DFT results

r²SCAN gives rhombohedral CuAuRh2Mg4 (R-3m) a density of states within about 0.4 eV of the Fermi level of 0.359 states/eV per atom.
HSE gives a monoclinic Mo2Sb3(100) slab (C2/m) (17.8-Å-thick slab) a work function of 5.0 eV.
HSE gives an orthorhombic TlK2Br3(001) slab (Immm) (13.9-Å-thick slab) a theoretical smallest direct gap of 4.492 eV.
GGA-PBEsol predicts that trigonal Zn5CdSSe5 (P3m1) has a theoretical widest gap near the Fermi level of 1.186 eV and a theoretical gap between filled and empty levels of 1.186 eV.